We ran DFT-r2SCAN on YbGa (Pm-3m, No. 221) and found that its a-axis length is 3.550 Å, its density is 9.010 g cm⁻³, its mean nearest-neighbor separation is 3.075 Å and its separation of the closest pair of atoms is 3.075 Å. When ScIrAl2 (Cmcm) is calculated with DFT-r2SCAN, the a-axis length is 4.109 Å, the cell length b is 9.556 Å, the cell parameter along the c axis is 7.019 Å, the density is 7.016 g cm⁻³, the mean nearest-neighbor separation is 2.561 Å and the separation of the closest pair of atoms is 2.514 Å. We ran DFT-r2SCAN on Rh2PtIn (P4/mmm, No. 123) and found that its a-axis length is 4.027 Å and its cell parameter along the c axis is 3.810 Å. We ran DFT-r2SCAN on a Pb_{Cu} center (site 2 of 2) in wurtzite-kesterite CZSiS (1/8 substitution) and found that its a-axis length is 6.237 Å, its cell length b is 6.534 Å, its cell parameter along the c axis is 9.634 Å, its avg. dopant–NN distance (4 neighbors) is 2.800 Å and its ΔV_atom/V_atom is 4.534 %. When a Mg_{Zn} center (site 2 of 3) in Y2AgZn4Al3 (C222, No. 21) (1/12 substitution) is calculated with DFT-r2SCAN, the a-axis length is 5.885 Å, the cell length b is 5.911 Å, the cell parameter along the c axis is 10.85 Å, the avg. dopant–NN distance (4 neighbors) is 2.656 Å and the ΔV_atom/V_atom is 1.575 %. We ran r2SCAN+D3(BJ) on Ga4TeSe3 (P63mc, No. 186) and found that its a-axis length is 3.840 Å and its cell parameter along the c axis is 32.58 Å. When a Sc_{Sn} center in rutile tin(IV) oxide (1/8 substitution) is calculated with DFT-r2SCAN, the a-axis length is 4.778 Å, the cell parameter along the c axis is 3.200 Å, the avg. dopant–NN distance (6 neighbors) is 2.098 Å and the ΔV_atom/V_atom is 0.760 %. When NaRuBi2O6 (R3, No. 146) is calculated with DFT-r2SCAN, the a-axis length is 5.675 Å and the cell parameter along the c axis is 14.54 Å. We ran DFT-PBEsol on Cr2Rh3Zn (P4/mmm) and found that its a-axis length is 2.988 Å, its cell parameter along the c axis is 8.853 Å, its density is 10.04 g cm⁻³, its mean nearest-neighbor separation is 2.554 Å and its separation of the closest pair of atoms is 2.530 Å. When ScHfBi (P4/nmm, No. 129) is calculated with DFT-r2SCAN, the a-axis length is 4.309 Å, the cell parameter along the c axis is 7.807 Å, the density is 9.908 g cm⁻³, the mean nearest-neighbor separation is 3.031 Å and the mean bond length at the Bi site for 9-fold coordination is 3.083 Å. When AgAu3Sb (C2/c, No. 15) is calculated with DFT-PBEsol (remark: doubtful: the k-mesh, or the interpolation on it, may be too coarse), the a-axis length is 5.085 Å, the cell length b is 14.99 Å, the cell parameter along the c axis is 5.057 Å and the conventional unit cell angle β is 107.7 degrees. We ran DFT-PBEsol on a Se_{Cl} center in EuBi2O4Cl (P4/mmm, No. 123) (1/4 substitution) and found that its a-axis length is 3.865 Å, its cell parameter along the c axis is 8.892 Å, its avg. dopant–NN distance (20 neighbors) is 3.542 Å and its ΔV_atom/V_atom is -0.470 %. We ran DFT-r2SCAN on SrCuGa2Al (I-4m2, No. 119) and found that its a-axis length is 4.247 Å, its cell parameter along the c axis is 10.93 Å, its density is 5.352 g cm⁻³, its mean nearest-neighbor separation is 2.703 Å and its separation of the closest pair of atoms is 2.561 Å. When a Te_{As} center (site 4 of 4) in Ga5Al2As4Sb3 (Cm, No. 8) (1/12 substitution) is calculated with DFT-r2SCAN, the a-axis length is 7.273 Å, the cell length b is 4.195 Å, the cell parameter along the c axis is 23.89 Å, the avg. dopant–NN distance (4 neighbors) is 2.758 Å and the ΔV_atom/V_atom is 1.743 %. When a S_{O} center (2-fold site) in Al5N3O3 (Pmm2, No. 25) (1/12 substitution) is calculated with DFT-r2SCAN, the a-axis length is 3.063 Å, the cell length b is 9.415 Å, the cell parameter along the c axis is 4.378 Å, the avg. dopant–NN distance (2 neighbors) is 2.152 Å and the ΔV_atom/V_atom is 1.752 %. We ran DFT-r2SCAN on Sr4Sn2Bi5 (P2/m, No. 10) and found that its a-axis length is 8.162 Å, its cell length b is 4.691 Å, its cell parameter along the c axis is 10.11 Å, its density is 7.034 g cm⁻³, its mean nearest-neighbor separation is 3.180 Å and its conventional unit cell angle β is 95.37 degrees.